First-principles data

crystal	space group	case	functional	result
WSeTe	P-3m1	sheet, 3 layers	r2SCAN+D3(BJ)	average electron effective mass 0.36 m_0
AlGa2N3	Imm2, no. 44	neutral aluminum vacancy (VAl), 30 atoms per supercell	r2SCAN	net spin magnetization integrated over the cell 3 μB; largest local magnetic moment (spin contribution) 0.503 μB
alpha-Ga	-	(010) face, 15.3 Å slab	PBEsol	mean density of states in a window of roughly ±0.2 eV centred on EF 0.468 states/eV per atom
Ga2AlPAs2	P3m1, no. 156	(11-20) face, 7.9 Å slab	HSE06@PBE	ionisation energy 5.6 eV